r2SCAN run on InZr3N5 (Pm) finished: formation enthalpy = -1.3 eV/atom
r²SCAN+rVV10 run on MgZnNiPtS4 (Pm, No. 6) finished: ρ = 5.52 g/cm3, decomposition energy ΔE_d (compound minus competing phases) = 65 meV per atom, crystal binding energy relative to isolated atoms = 4.21 eV/atom, DOS at E_F = 0.24 per eV per atom
r²SCAN+rVV10 run on Zn2SnSb2Te (R3m, No. 160) finished: elastic shear modulus = 24 GPa, Young modulus = 61 GPa
r2SCAN run on CaMnHf2Se6 (R3) finished: formation enthalpy = -1.5 eV/atom
r2SCAN run on PdNbO4 (palladium niobium oxide) (P2/c, No. 13) (remark: the magnetic order is undecided) finished: maximum magnetic moment on an individual atom = 0.35 Bohr magnetons, J_s = 0.00 T, magnitude of the spin polarization at the Fermi level = 0.00 %, energy gain of the FM state over the most stable alternative spin configuration = -2 meV per magnetic atom
r²SCAN+DMFT at 600 K with a fixed double counting run on intermetallic TaCo3Ru4 (Im-3m, No. 229), double counting: fixed, bands: r2scan, kelvin: 600 finished: relative DMFT spectral weight of the magnetic ions at the poorer gap edge (taken as 0 for no gap or a gap set by a wide band) = 0.00 %
r²SCAN+rVV10 run on ZnGe2P2 (C2, No. 5) finished: formation enthalpy = -0.2 eV/atom
r²SCAN+rVV10 run on YMnB (Cmcm) finished: magnetic moment = 0.0 μB per atom